At the RS-DDH level, thortveitite-type indium disilicate shows a calculated E_gap of 5.9 eV.